Simulation summary

A (001) film of Fe4Co3 (about 10 Å thick ({100} on the underlying cubic axes), with Mn for the outermost Fe) was studied in HSE06 hybrid DFT, where its calculated band gap equals 0.00 eV.

Within HISS, a sheet of HfTi2Te6 (P-31m) (4 layers) is found to have a calculated band gap of 0.00 eV.